Calculated properties

Calculations on silicon–hydrogen bond scission in SiH2(OH)-H on reaction with OH⁻ under aqueous conditions (1 M etchant, 3 more waters treated explicitly, associative channel) with PBE0-D3(BJ)/SMD//B3LYP-D4 (remark: this method missed its lab check) yield a Gibbs energy barrier at 25 °C (largest rise from the reactants or any minimum reached first) of 55.9 kJ/mol and a log10 of the Eyring rate per bond in s⁻¹ (25 °C, 1 mol/L of etchant) of 3.0.
Calculations on the oxidation of the Si–Ge bond in the SiGe cluster model SiH2(GeH3)-GeH3 by H2O2 in aqueous solution (alternative to the lowest reaction path found, via single-step oxidation, 2 extra explicit waters, c(etchant) = 1 mol/L) with r²SCAN-D4/SMD//B3LYP-D4 (remark: this method missed its lab check; ωB97M-V's barriers for Ge and SiGe are far above those from measured etch rates) yield a Gibbs energy barrier at 25 °C (largest rise from the reactants or any minimum reached first) of 91.8 kJ/mol.
With r²SCAN-D4/SMD//B3LYP-D4, we obtain for the cleavage of the Ge–Si bond by aqueous F⁻ in the Ge(OH)F2-SiH3 cluster model of SiGe (1 M etchant, 3 more waters treated explicitly, associative channel) (remark: this method missed its lab check; ωB97M-V's barriers for Ge and SiGe are far above those from measured etch rates) a Gibbs energy barrier at 25 °C (largest rise from the reactants or any minimum reached first) of 141.2 kJ/mol and a log10 of the Eyring rate per bond in s⁻¹ (25 °C, 1 mol/L of etchant) of -11.9.
With ωB97M-V/SMD//B3LYP-D4, we obtain for the aqueous cleavage of the Si-Si bond of Si(OH)3-SiH2CH3 (a cluster model of carbon-doped silicon) by HF (1 M etchant, 3 more waters treated explicitly, associative channel) (remark: this method missed its lab check) a Gibbs energy barrier at 25 °C (largest rise from the reactants or any minimum reached first) of 102.5 kJ/mol, a log10 of the Eyring rate per bond in s⁻¹ (25 °C, 1 mol/L of etchant) of -5.2 and a log10 of the second-order Eyring rate constant per bond in L mol⁻¹ s⁻¹ (25 °C, dilute limit) of -5.2.
Calculations on aqueous Si–Si bond cleavage in SiH(SiH3)F-SiH3 (a cluster model of silicon) by H2O with the assistance of H3PO4 (with 3 extra explicit water molecules and 1 M etchant, via an associative route other than the lowest route identified) with PBE0-D3(BJ)/SMD//B3LYP-D4 (remark: this method missed its lab check) yield a Gibbs energy barrier at 25 °C (largest rise from the reactants or any minimum reached first) of 104.2 kJ/mol.
With LC-ωPBE-D3(BJ)/SMD//B3LYP-D4, we obtain for cleavage of Ge-O in Ge(SiH3)3-OH by OH⁻ in water, Ge(SiH3)3-OH being a cluster model of SiGe (1 M etchant, 3 more waters treated explicitly, associative channel) (remark: this method missed its lab check) a Gibbs energy barrier at 25 °C (largest rise from the reactants or any minimum reached first) of 33.3 kJ/mol and a log10 of the Eyring rate per bond in s⁻¹ (25 °C, 1 mol/L of etchant) of 7.0.
With PBE0-D3(BJ)/SMD//B3LYP-D4, we obtain for the aqueous cleavage of the Si-O bond of Si(C(CH3)3)(CH3)2-OSiH3 (a cluster model of a silylated oxide or low-k film) by OH⁻ (3 further explicit waters, etchant at 1 mol/L, associative path) (remark: this method missed its lab check) a Gibbs energy barrier at 25 °C (largest rise from the reactants or any minimum reached first) of 99.0 kJ/mol and a log10 of the Eyring rate per bond in s⁻¹ (25 °C, 1 mol/L of etchant) of -4.6.
Calculations on the aqueous cleavage of the Sn-O bond of Sn(OH)3-OZn(OH)(H2O)2 (a cluster model of an oxide of In, Ga, Zn or Sn, such as IGZO or ITO) by HF with H3O⁺ (explicit solvation by 3 extra waters, 1 molar etchant in preassociated form, bond from metal to entering group formed first) with ωB97M-V/C-PCM//B3LYP-D4 (remark: this method missed its lab check; the metal has fewer neighbors than in many solids, so may react far more easily than its film; the metal may hold too few waters; ωB97M-V's barriers on metals are below measured ones; forms with a further bridge, which can be much lower, were left out) yield a Gibbs energy barrier at 25 °C (largest rise from the reactants or any minimum reached first) of 52.1 kJ/mol and a log10 of the Eyring rate per bond in s⁻¹ (25 °C, 1 mol/L of preassociated etchant) of 3.7.
With r²SCAN-D4/SMD//B3LYP-D4, we obtain for the aqueous reaction of HF with Si(NH2)2(OH)–NHSiH3 (a molecular model of silicon nitride) to cleave the Si–N linkage (1 M etchant, 2 more waters treated explicitly, associative channel) (remark: this method missed its lab check; probably overstates the barrier, as another protonated group would leave first; a deeper minimum may come first, from which it would be higher; ωB97M-V's Si-N barriers are far below those from measured etch rates) a Gibbs energy barrier at 25 °C (largest rise from the reactants or any minimum reached first) of 43.5 kJ/mol and a log10 of the Eyring rate per bond in s⁻¹ (25 °C, 1 mol/L of etchant) of 5.2.
With PBE0-D3(BJ)/SMD//B3LYP-D4, we obtain for the aqueous cleavage of the Si-N bond of Si(NH2)2(OH)-NH2 (a cluster model of silicon nitride) by H2PO4⁻ (3 further explicit waters, etchant at 1 mol/L, an alternative to the lowest path found, associative path) (remark: this method missed its lab check; ωB97M-V's Si-N barriers are far below those from measured etch rates) a Gibbs energy barrier at 25 °C (largest rise from the reactants or any minimum reached first) of 36.3 kJ/mol.
Calculations on the aqueous oxidation of the Si-Si bond of SiH2(NH2)-SiH3 (a cluster model of silicon-rich nitride) by H2O2 (3 extra explicit H2O, [etchant] = 1 M, multistep oxidation pathway) with ωB97M-V/SMD//B3LYP-D4 (remark: this method missed its lab check; probably overstates the barrier, as another protonated group would leave first; probably too high, as this functional overestimates saddles with a long O-O bond) yield a Gibbs energy barrier at 25 °C (largest rise from the reactants or any minimum reached first) of 65.4 kJ/mol and a log10 of the Eyring rate per bond in s⁻¹ (25 °C, 1 mol/L of etchant) of 1.3.
With ωB97M-V/C-PCM//B3LYP-D4, we obtain for HF2⁻-induced In–O cleavage of the anionic indium silicate cluster model [In(OH)3-OSi(OH)3]⁻ in water (microsolvated by 3 additional H2O, etchant at 1 M, associative route (new group binds the metal first), not the lowest identified) (remark: this method missed its lab check; continuum solvation is poor at so high a charge; the metal has fewer neighbors than in many solids, so may react far more easily than its film; the metal may hold too few waters; ωB97M-V's barriers on metals are below measured ones; forms with a further bridge, which can be much lower, were left out) a Gibbs energy barrier at 25 °C (largest rise from the reactants or any minimum reached first) of 24.0 kJ/mol.
With r²SCAN-D4/SMD//B3LYP-D4, we obtain for the aqueous oxidation of the Si-Sb bond of Si(OH)3-SbH2 (a cluster model of antimony-doped silicon) by peracetic acid (3 further explicit waters, etchant at 1 mol/L, a second alternative to the lowest path found, multistep oxidation) (remark: this method missed its lab check; rough, as a constrained structure stands in for a saddle) a Gibbs energy barrier at 25 °C (largest rise from the reactants or any minimum reached first) of 36.8 kJ/mol.
With PBE0-D3(BJ)/SMD//B3LYP-D4, we obtain for Si-Si back-bond oxidation of edge SiH(OH)-Si on an H-saturated Si10 cluster mimicking a (100) silicon face, by H2O2 and NH3 in water (stepwise oxidation by 1 molar preassociated etchant with 3 added explicit waters) (remark: this method missed its lab check) a Gibbs energy barrier at 25 °C (largest rise from the reactants or any minimum reached first) of 47.7 kJ/mol and a log10 of the Eyring rate per bond in s⁻¹ (25 °C, 1 mol/L of preassociated etchant) of 4.4.
Calculations on the wet-chemical oxidation of the Ge-Ge bond in a Ge(OH)2F-GeH3 cluster representing germanium by aqueous PAA (peracetic acid) (3 further explicit waters, etchant at 1 mol/L, a second alternative to the lowest path found, multistep oxidation) with PBE0-D3(BJ)/SMD//B3LYP-D4 (remark: this method missed its lab check; ωB97M-V's barriers for Ge and SiGe are far above those from measured etch rates) yield a Gibbs energy barrier at 25 °C (largest rise from the reactants or any minimum reached first) of 89.9 kJ/mol.
With PBE0-D3(BJ)/SMD//B3LYP-D4, we obtain for the reaction of the HF2⁻ anion with Si(GeH3)(SiH3)(OH)–GeH3 (model compound for SiGe) that cleaves the Si–Ge linkage in water (1 M etchant, 3 more waters treated explicitly, associative channel) (remark: this method missed its lab check; ωB97M-V's barriers for Ge and SiGe are far above those from measured etch rates) a Gibbs energy barrier at 25 °C (largest rise from the reactants or any minimum reached first) of 64.0 kJ/mol and a log10 of the Eyring rate per bond in s⁻¹ (25 °C, 1 mol/L of etchant) of 1.6.
Calculations on the aqueous cleavage of the Si-O bond of Si-OH at a corner of the cage Si4O6, whose other corners bear H (a cluster model of SiO2) by HF2⁻ (with 3 extra explicit water molecules and 1 M etchant, via an associative route other than the lowest route identified) with r²SCAN-D4/SMD//B3LYP-D4 (remark: this method missed its lab check) yield a Gibbs energy barrier at 25 °C (largest rise from the reactants or any minimum reached first) of 29.6 kJ/mol.
With LC-ωPBE-D3(BJ)/SMD//B3LYP-D4, we obtain for the cleavage of the Sn–O bond by aqueous F⁻ in the Sn(OH)3-OSn(OH)3 cluster model of SnO2 (microsolvated by 2 additional H2O, etchant at 1 M, associative route (new group binds the metal first), not the lowest identified) (remark: this method missed its lab check; the metal has fewer neighbors than in many solids, so may react far more easily than its film; the metal may hold too few waters; ωB97M-V's barriers on metals are below measured ones; forms with a further bridge, which can be much lower, were left out) a Gibbs energy barrier at 25 °C (largest rise from the reactants or any minimum reached first) of 43.5 kJ/mol.
Calculations on GeH(SiH3)(OH)–SiH3 + H2O (aqueous Ge–Si cleavage assisted by NH3, SiGe cluster model) (1 M etchant, 3 more waters treated explicitly, associative channel) with ωB97M-V/C-PCM//B3LYP-D4 (remark: this method missed its lab check; ωB97M-V's barriers for Ge and SiGe are far above those from measured etch rates) yield a Gibbs energy barrier at 25 °C (largest rise from the reactants or any minimum reached first) of 127.6 kJ/mol and a log10 of the Eyring rate per bond in s⁻¹ (25 °C, 1 mol/L of etchant) of -9.6.
With PBE0-D3(BJ)/SMD//B3LYP-D4, we obtain for HF-induced Si–H bond breaking in the silicon model cluster SiH(SiH3)2–H in water (no additional explicit waters, 1 M etchant, direct pathway without adduct formation) (remark: this method missed its lab check) a Gibbs energy barrier at 25 °C (largest rise from the reactants or any minimum reached first) of 168.7 kJ/mol and a log10 of the Eyring rate per bond in s⁻¹ (25 °C, 1 mol/L of etchant) of -16.8.
Calculations on Si-O bond scission in Si(CH3)2(OH)-OSiH3 (low-k OSG cluster model) by aqueous HF in the presence of H3PO4 (extra explicit H2O: 3, etchant: 1 mol/L, preassociated, mechanism: associative, path: alternative to lowest found) with ωB97M-V/SMD//B3LYP-D4 (remark: this method missed its lab check) yield a Gibbs energy barrier at 25 °C (largest rise from the reactants or any minimum reached first) of 78.5 kJ/mol.
Calculations on the aqueous oxidation of the Si-B bond of Si(OH)3-BH3⁻ (a cluster model of boron-doped silicon) by HO2⁻ (3 further explicit waters, etchant at 1 mol/L, an alternative to the lowest path found, multistep oxidation) with ωB97M-V/C-PCM//B3LYP-D4 (remark: this method missed its lab check; continuum solvation is poor at so high a charge) yield a Gibbs energy barrier at 25 °C (largest rise from the reactants or any minimum reached first) of 94.4 kJ/mol.
With ωB97M-V/C-PCM//B3LYP-D4, we obtain for the aqueous cleavage of the Si-Si bond of Si(SiH3)(OH)2-SiH3 (a cluster model of silicon) by OH⁻ (no further explicit waters, etchant at 1 mol/L, associative path) (remark: this method missed its lab check; with so few waters the barrier may be far off) a Gibbs energy barrier at 25 °C (largest rise from the reactants or any minimum reached first) of 47.8 kJ/mol and a log10 of the Eyring rate per bond in s⁻¹ (25 °C, 1 mol/L of etchant) of 4.4.
With LC-ωPBE-D3(BJ)/SMD//B3LYP-D4, we obtain for the aqueous oxidation of the Si-P bond of SiH2(OH)-PH2 (a cluster model of phosphorus-doped silicon) by peracetic acid with HF (3 more H2O in the explicit shell, preassociated etchant at 1 mol/L, alternative to the lowest route, oxidation via several elementary steps) (remark: this method missed its lab check; the vibrations don't confirm a saddle) a Gibbs energy barrier at 25 °C (largest rise from the reactants or any minimum reached first) of 105.5 kJ/mol.
Calculations on the aqueous cleavage of the Al-O bond of [AlF2(H2O)3-OH2]⁺ by water (water exchange in pure water, 3 additional explicit water molecules) with ωB97M-V/SMD//B3LYP-D4 (remark: this method missed its lab check; ωB97M-V's barriers on metals are below measured ones) yield a Gibbs energy barrier at 25 °C (largest rise from the reactants or any minimum reached first) of 38.1 kJ/mol and a log10 of the Eyring rate per bond in s⁻¹ (25 °C, in pure water) of 6.1.
With PBE0-D3(BJ)/SMD//B3LYP-D4, we obtain for Si–Si bond cleavage in the silicon cluster model SiH3-SiH3 by HF2⁻ in aqueous solution (with 2 extra explicit water molecules and 1 M etchant, via an associative route other than the lowest route identified) (remark: this method missed its lab check) a Gibbs energy barrier at 25 °C (largest rise from the reactants or any minimum reached first) of 98.5 kJ/mol.
Calculations on the splitting of the silicon model compound SiH2(SiH3)-SiH3 at the Si-Si bond by the OH⁻ anion in water (1 M etchant, 2 more waters treated explicitly, associative channel) with LC-ωPBE-D3(BJ)/SMD//B3LYP-D4 (remark: this method missed its lab check) yield a Gibbs energy barrier at 25 °C (largest rise from the reactants or any minimum reached first) of 54.4 kJ/mol and a log10 of the Eyring rate per bond in s⁻¹ (25 °C, 1 mol/L of etchant) of 3.3.
Calculations on GeH(GeH3)(OH)-GeH3 + F⁻ + NH4⁺ in water, Ge-Ge bond cleavage (cluster model of germanium) (3 extra waters included explicitly, relative to the preassociated etchant at 1 M, direct path without adduct, other than the lowest found) with ωB97M-V/C-PCM//B3LYP-D4 (remark: this method missed its lab check; ωB97M-V's barriers for Ge and SiGe are far above those from measured etch rates) yield a Gibbs energy barrier at 25 °C (largest rise from the reactants or any minimum reached first) of 125.9 kJ/mol.
Calculations on the aqueous cleavage of the Si-Ge bond of Si(OH)-Ge at a corner of a ten-atom cage cut from silicon and capped with H, as on a (111) face, with Si elsewhere (a cluster model of SiGe) by water (+3 explicit H2O, pure H2O, direct, no adduct) with r²SCAN-D4/SMD//B3LYP-D4 (remark: this method missed its lab check; ωB97M-V's barriers for Ge and SiGe are far above those from measured etch rates) yield a Gibbs energy barrier at 25 °C (largest rise from the reactants or any minimum reached first) of 70.2 kJ/mol and a log10 of the Eyring rate per bond in s⁻¹ (25 °C, in pure water) of 0.5.
Calculations on the reaction of the HF2⁻ anion with VO(OH)2–OVO(OH)2 (model compound for V2O5) that cleaves the V–O linkage in water (microsolvated by 3 additional H2O, etchant at 1 M, associative route (new group binds the metal first), not the lowest identified) with ωB97M-V/C-PCM//B3LYP-D4 (remark: this method missed its lab check; the metal has fewer neighbors than in many solids, so may react far more easily than its film; the metal may hold too few waters; ωB97M-V's barriers on metals are below measured ones; forms with a further bridge, which can be much lower, were left out) yield a Gibbs energy barrier at 25 °C (largest rise from the reactants or any minimum reached first) of 35.1 kJ/mol.
Calculations on aqueous-phase scission of the germanium–silicon bond in Ge(SiH3)(OH)2-SiH3 (a molecular model for SiGe) by HF (1 M etchant, +2 explicit H2O, direct reaction, no adduct formed) with PBE0-D3(BJ)/SMD//B3LYP-D4 (remark: this method missed its lab check; ωB97M-V's barriers for Ge and SiGe are far above those from measured etch rates) yield a Gibbs energy barrier at 25 °C (largest rise from the reactants or any minimum reached first) of 157.2 kJ/mol and a log10 of the Eyring rate per bond in s⁻¹ (25 °C, 1 mol/L of etchant) of -14.7.
Calculations on aqueous-phase scission of the silicon–oxygen bond in Si(OH)3-OSi(OH)3 (a molecular model for SiO2) by H3PO4 (1 M etchant, no further explicit water, associative path) with ωB97M-V/SMD//B3LYP-D4 (remark: this method missed its lab check) yield a Gibbs energy barrier at 25 °C (largest rise from the reactants or any minimum reached first) of 79.7 kJ/mol, a log10 of the Eyring rate per bond in s⁻¹ (25 °C, 1 mol/L of etchant) of -1.2 and a log10 of the second-order Eyring rate constant per bond in L mol⁻¹ s⁻¹ (25 °C, dilute limit) of -0.5.